ordered K2.5Li0.5Sb in R-3m, #166, (10-10) slab, 8.6 Å thick / r²SCAN / average nearest-neighbour interatomic distance 3.147 angstrom / height difference between the highest and lowest nuclei in the film 11.86 angstrom / shortest nearest-neighbor distance 2.627 angstrom
La2Pt8P in Cm, #8, Vac_Pt⁰ center (site 5 of 5), 33-atom simulation cell / HSE12 / density of states within about 0.4 eV of the Fermi energy 0.333 states/eV per atom
BeZn2CdSeTe3 in Cm, #8 / GGA-PBEsol / CBM effective mass 0.14 m0
LiMnPO4 in Cmcm, neutral O vacancy (3-fold site), 28-atom cell / DD-r2SCANH (remark: not the ground state) / calculated widest band gap in the vicinity of the Fermi level 6.125 eV / calculated E_LUMO − E_HOMO 6.125 eV / net spin magnetization integrated over the cell 20 μB / maximum atom-resolved spin moment 4.645 μB
Hf4Pd in I4/mmm / LDA / density of states within about 0.4 eV of the Fermi energy 1.022 states/eV per atom
hexagonal C40 titanium disilicide / HSE / density of states within about 0.2 eV of the Fermi energy 0.326 states/eV per atom
Sr4MoAlO8 in Cmmm, neutral Al interstitial, 28-atom cell, from the pure elements / HSE (remark: doubtful: it includes the strain energy of another functional's geometry) / energy of formation 1.1 eV
Ru2PtAl3 in Cmmm, #65, Zn_Al center (14-fold site), 1 in every 12 substituted / GGA-PBEsol / density of states within about 0.4 eV of the Fermi energy 0.476 states/eV per atom